Simulation summary

pristine Ru(0001) against a methylated amorphous SiO₂ model of SiOCH bearing 2.8 Si-CH₃ and 1.4 OH groups per nm², initial uptake of bis(ethylcyclopentadienyl)ruthenium after the inhibitor hexafluoroacetylacetone (enol) (100 Pa; a full layer wherever it stays), precursor partial pressure 10 Pa
functional: transition-state theory on rev-vdW-DF2//r²SCAN+rVV10 (no better than guessing on published processes)
remark: this method missed its lab check on sticking probabilities; first steps on ideal surfaces, not a film's selectivity; one patch of a glass that a learned potential made; the slab may have a lower form; this approach missed its lab check on selectivity; uptake on Ru(0001) is rough; uptake on SiOCH may be too high
log10[uptake rate on Ru(0001) / uptake rate on SiOCH] at 250 °C: 10.3
log10[uptake rate on Ru(0001) / uptake rate on SiOCH] at 350 °C: 7.9